BaCaPt2N2 in P-4m2 by PET-MAD-S 1.6 (machine-learned potential) (remark: without LO-TO splitting) => top zone-centre optical mode 789 1/cm
SrMg2H6 in P4/mmm by MACE-MPA-0 (machine-learned potential) (remark: without LO-TO splitting) => top zone-centre optical mode 1782 1/cm
ZnSiAs2 in R3m by HSE12 (remark: without LO-TO splitting) => top zone-centre optical mode 469 1/cm
beta-HfMo2O8, -2% (001) biaxial strain by PET-MAD-S 1.6 (machine-learned potential) (remark: without LO-TO splitting) => top zone-centre optical mode 984 1/cm
TiMnRhGe in F-43m by LDA (remark: without LO-TO splitting) => top zone-centre optical mode 267 1/cm
LiIn3P2Se2 in P-4m2 by MACE-MPA-0 (machine-learned potential) (remark: without LO-TO splitting) => top zone-centre optical mode 331 1/cm
Ca3Sn2PbTe6 in C2/m by PET-OMAD-S (machine-learned potential) (remark: without LO-TO splitting) => top zone-centre optical mode 164 1/cm
BaAuZn2Si in I4mm by LDA (remark: without LO-TO splitting) => top zone-centre optical mode 280 1/cm
Mo2SSeTe2 in R3m, -1.2% (0001) biaxial strain by rVV10 (remark: without LO-TO splitting) => top zone-centre optical mode 390 1/cm
alpha-SnO, uniaxial strain ∥ [110]: -2% by rVV10 (remark: without LO-TO splitting) => top zone-centre optical mode 462 1/cm
CaInAlSe4 in I-4 by GGA-PBEsol (remark: without LO-TO splitting) => top zone-centre optical mode 380 1/cm
Al2Ga2SbAs3 in Pmm2, +1.5% biaxial (001) strain at constant perpendicular cell length by GGA-PBEsol (remark: without LO-TO splitting) => top zone-centre optical mode 355 1/cm